Computed values

Ba4MgScRuMoO12 (space group Pmmn, no. 59) | r2SCAN+U+rVV10 | mass per unit volume: 6.31 g cm⁻³ | energy above the convex hull of competing phases: 3 meV atom⁻¹
Ga8GeAs6Te (space group F-43m, no. 216) | r²SCAN | calculated energy band gap: 0.48 eV